amorphous Al<sub>2</sub>O<sub>3</sub> with 7.2 OH/nm², reaction OH* + ethanedithiol → C2H5S2* + H2O (ethanedithiol = 1,2-ethanedithiol), 1.11 nm² cell
functional: r²SCAN+rVV10
remark: one patch of a glass that a learned potential made; the slab has a lower form
H–O separation at the saddle point for the bond that forms: 1.05 Å
Al–S separation at the saddle point for the bond that forms: 2.90 Å
S–H separation at the saddle point for the bond that breaks: 1.90 Å
Al–O separation at the saddle point for the bond that breaks: 1.88 Å
TS imaginary frequency (lower bound): 150 1/cm
zero-point energy of the transition state less that of the separated reactants: 0.10 eV

clean (0001) surface of ruthenium, reaction HfCl4 → HfCl3* + Cl* at a full inhibitor layer of ethanol (bound by EtOH → C2H5O* + ½ H2; 5.7 per nm²), less one molecule per cell,, 1.57 nm² cell, gas at 10 Pa
functional: transition-state theory on optB88-vdW//r²SCAN+rVV10
remark: not checked against measurements; a higher saddle may lie on the way; an unconfirmed saddle; the inhibitors move aside, over an unknown barrier; with estimated vibrations
log10 of the net rate per site in s⁻¹ at 150 °C, for this reaction in the absence of competing ones: 4.1
log10 of the net rate per site in s⁻¹ at 250 °C, for this reaction in the absence of competing ones: 4.0
log10 of the net rate per site in s⁻¹ at 350 °C, for this reaction in the absence of competing ones: 3.7

a free-standing (110) film of 7 cation layers cut from cubic (Fm-3m) HfO2, bare, held to its symmetry
functional: LDA on r²SCAN+rVV10 geometries
remark: not checked against measurements
bulk energy of the parent phase with respect to monoclinic P21/c bulk: 166.0 meV per cation

amorphous InGaZnO<sub>4</sub> with 6.9 OH/nm², reaction O-H* + O-SiH2Cl* → (O)2SiH2* + HCl (later ligand exchange; following O-H* + SiH2Cl2 → O-SiH2Cl* + HCl; the grafted Si is bonded to one O of the surface), 1.16 nm² cell
functional: transition-state theory on r²SCAN+rVV10
remark: this method missed its lab check on barriers; may be largely strain; one patch of a glass that a learned potential made
common logarithm of the reaction rate constant over the barrier (s⁻¹) at T = 100 °C: 2.5
common logarithm of the reaction rate constant over the barrier (s⁻¹) at T = 200 °C: 4.3
common logarithm of the reaction rate constant over the barrier (s⁻¹) at T = 300 °C: 5.4
common logarithm of the reaction rate constant over the barrier (s⁻¹) at T = 400 °C: 6.3

three-coordinated Si dangling-bond site (neighbours: two Si, one O) near the interface of Al-doped HfO<sub>2</sub>/SiO<sub>2</sub> on a Si(001) substrate, 0.6 Å into the Si from interface 1, the upper (001) face of Si against SiO2
functional: HSE06 hybrid DFT
remark: one site in one model; one charge is only metastable; this method failed its lab check
(0/-1) charge transition level above the Si VBM: 1.20 eV
separation of the Si conduction-band bottom from the 0/-1 charge-state transition level, E<sub>CBM</sub> − ε: -0.07 eV
Fermi level above the amorphous SiO<sub>2</sub> VBM at which charge states 0 and -1 have equal formation energy: 4.80 eV
depth of the (0/-1) defect level below the conduction band edge of amorphous SiO<sub>2</sub>: 2.67 eV
Fermi level above the amorphous HfO<sub>2</sub> VBM at which charge states 0 and -1 have equal formation energy: 4.56 eV
depth of the (0/-1) defect level below the conduction band edge of amorphous HfO<sub>2</sub>: 0.99 eV

H/Si<sub>0.5</sub>Ge<sub>0.5</sub>(100)-(2×1) (two H per dimer, one on each atom), tetrakis(dimethylamido)hafnium adsorbed, 1.22 nm² cell, gas at 10 Pa
functional: transition-state theory on ωB97M-V//r²SCAN+rVV10
remark: not checked against measurements; one random arrangement of the alloy
log10 θ<sub>eq</sub> of the intact molecule at 250 °C, neglecting reactions: -8.0

near-interface V_N, Si<sub>3</sub>N<sub>4</sub> on the polar faces of GaN, 3.4 Å into the amorphous Si3N4 from interface 1, the Ga face, (0001), of GaN against Si3N4, total charge +1, reaction: the N vacancy + H2 → 2 H on its cations
functional: HSE06 hybrid DFT
remark: one path at one site in one model; not checked against measurements
activation energy of the forward reaction: 0.74 eV
reverse reaction barrier: 1.68 eV
ΔE = E<sub>final</sub> − E<sub>initial</sub>: -0.94 eV

β-Si3N4(0001) with 6.0 F and 6.0 NH per nm², ligand transfer F* + HCl → Cl* + HF, which hands Cl to a top Si atom (originally bonded to 3 N and 1 F), 1.50 nm² cell
functional: transition-state theory on rev-vdW-DF2//r²SCAN+rVV10
remark: r2SCAN+rVV10 missed its lab check on barriers
log10 of the rate in s⁻¹ at which a free site reacts over the barrier with the gas at 1 Torr, 150 °C: -19.3
log10 of the rate in s⁻¹ at which a free site reacts over the barrier with the gas at 1 Torr, 250 °C: -15.1
log10 of the rate in s⁻¹ at which a free site reacts over the barrier with the gas at 1 Torr, 350 °C: -12.3
log10 of the first-order rate constant in s⁻¹ for reaction of the adsorbed reactant at 150 °C: -12.2
log10 of the first-order rate constant in s⁻¹ for reaction of the adsorbed reactant at 250 °C: -7.7
log10 of the first-order rate constant in s⁻¹ for reaction of the adsorbed reactant at 350 °C: -4.6

amorphous indium gallium oxide with an atomic In:Ga ratio of 2:1, Ga atom (bonded to 5 O at 1.82 to 2.19 Å), defect-free, quenched sample 1
functional: r²SCAN with semicore states
remark: such values missed their lab check; a learned potential made the glass
C_Q (e²qQ/h) of ⁷¹Ga: 25.9 MHz

(10-11) twin boundary of WC (WC structure)
functional: RPBE
remark: not checked against measurements
work of separation (W<sub>sep</sub>): 5.17 J/m^2

SiGe (space group F-43m) doped with 2.2×10²⁰ cm⁻³ Sb occupying 0.926% of the Si sublattice, ordered alloy, periodic array of neutral dopants, at the undoped r2SCAN lattice, no spin-orbit coupling
functional: TASK on r²SCAN geometries
remark: not checked against measurements
Fermi level referenced to the CBM in the charged, jellium-compensated undoped cell with as many conduction electrons: 0.103 eV

aqueous cleavage of the In-O bond of In(OH)2(H2O)-OZn(OH)(H2O)2 (a cluster model of an oxide of In, Ga, Zn or Sn, such as IGZO or ITO) by HF with H3O⁺, 3 further explicit waters, etchant at 1 mol/L, its parts already together, an alternative to the lowest path found, a path on which the metal first binds the new group
functional: r²SCAN-D4/SMD//B3LYP-D4
remark: this method missed its lab check; the metal has fewer neighbors than in many solids, so may react far more easily than its film; the metal may hold too few waters; ωB97M-V's barriers on metals are below measured ones; forms with a further bridge, which can be much lower, were left out
ΔG‡ at 25 °C (maximum rise in G from the reactants or any prior minimum): 44.6 kJ mol⁻¹

the reaction Ru(tmm)(CO)3(g) + AlCl3(g) + 1/2 H2(g) → RuAl(s) + 2 C2H2(g) + 3 CO(g) + 3 HCl(g), tmm: trimethylenemethane
functional: ωB97M(2) with measured sublimation enthalpies and rev-vdW-DF2's formation energy of the solid
remark: the same calculation in ωB97M-V missed its lab check
heat of reaction at 298 K (ΔH): 7.75 eV

free-standing (110) slab of polar orthorhombic (Pca21) ZrO<sub>2</sub> with 8 cation layers, polar axis c, with 2 × (O replaced by 2 F) on each face per 37 Å² cell
functional: r²SCAN+rVV10
remark: not checked against measurements
mean d(M–O_3c) at the surface: 2.09 Å
avg. Bader charge of surface O (CN = 3): -1.31 e

amorphous indium gallium oxide with an atomic In:Ga ratio of 3:1, O atom (bonded to 2 In and 1 Ga at 1.94 to 2.14 Å), defect-free, quenched sample 1
functional: LAK on r²SCAN geometries
remark: such values missed their lab check; a learned potential made the glass
C_Q (e²qQ/h) of ¹⁷O: 2.64 MHz

amorphous 1:1:4 indium-gallium-zinc oxide, Zn atom (bonded to 5 O at 1.90 to 2.36 Å), defect-free, quenched sample 2
functional: r²SCAN with semicore states
remark: such values missed their lab check; a learned potential made the glass
⁶⁷Zn quadrupole coupling constant (C_Q): -28.6 MHz

3R-MoS2 [R3m], P on Mo's site
functional: HSE06 hybrid DFT
remark: this method missed its lab check on levels
PL FWHM (300 K, electron capture, initial charge 0): 0.17 eV

TiN(111) ending in a complete oxygen layer at the would-be nitrogen sites, with every third O atom bonded to H, reaction O-H* + MoOF4 → O-MoOF3* + HF, 0.93 nm² cell, gas at 10 Pa
functional: transition-state theory on rev-vdW-DF2//r²SCAN+rVV10
remark: this method missed its lab check on sticking probabilities; crowded by its periodic images; the adsorbed molecule is an ion; with estimated vibrations
log10 of the net rate per site in s⁻¹ at 150 °C, for this reaction in the absence of competing ones: 4.3
log10 of the net rate per site in s⁻¹ at 250 °C, for this reaction in the absence of competing ones: 4.2
log10 of the net rate per site in s⁻¹ at 350 °C, for this reaction in the absence of competing ones: 4.2
log10 of the net rate per site in s⁻¹ at 450 °C, for this reaction in the absence of competing ones: 4.1

an isolated pair of neutral P and Ta atoms, lowest electronic state found, relative to the separate atoms
functional: scalar-relativistic CCSD(T)
remark: not checked against measurements; lacks spin-orbit coupling, which matters here
interatomic potential at 1.8 Å: -1.671 eV
interatomic potential at 2 Å: -3.926 eV

SiBr adsorbed on Si-terminated C54 TiSi<sub>2</sub>(111) with 17.6 × 10¹⁴ atoms/cm² of predeposited Si, 1.36 nm² cell
functional: RPBE//rev-vdW-DF2
remark: the same calculation in rev-vdW-DF2 missed its lab check on clean surfaces; the surface itself rearranges; the layer rearranges into a lower form than its reference; the layer has a lower arrangement that the search missed; the search may have missed a lower arrangement of the layer
formation energy referenced to gas-phase SiH<sub>4</sub>, HBr and H<sub>2</sub>: -1.24 eV
change in adsorption energy relative to the clean surface (positive = weaker binding): -0.73 eV

Ni<sub>5</sub>Al<sub>3</sub> [Cmmm], Ni<sub>i</sub>, with the a axis shorter than b
functional: RPBE + transition-state theory with r²SCAN vibrations
remark: the same calculation in r2SCAN missed its lab check on diffusion in compounds
log10(D<sub>defect</sub>,a / cm² s⁻¹) at 300 °C: -6.8

monoclinic ZrO<sub>2</sub> (P21/c) missing 1.56% of its O atoms, with the resulting vacancies uncompensated, stress-free, Zr32O63 cell
functional: r²SCAN+rVV10
remark: not checked against measurements
relative energy with respect to the ferroelectric Pca2_1 phase: -28.4 meV per formula unit

gaseous SiI4, name: silicon tetraiodide
functional: ωB97X-D3(BJ)
zero-point vibrational energy (ZPVE): 0.119 eV
lowest vibrational frequency in the harmonic approximation: 59 1/cm
max. harmonic vib. freq.: 448 1/cm

gas-phase dissociative ionization e⁻ + AlH2Ph → AlH2 + Ph⁺ + 2 e⁻
functional: ωB97M-V//ωB97X-D3(BJ)
remark: not checked against measurements
0 K thermochemical threshold energy: 12.14 eV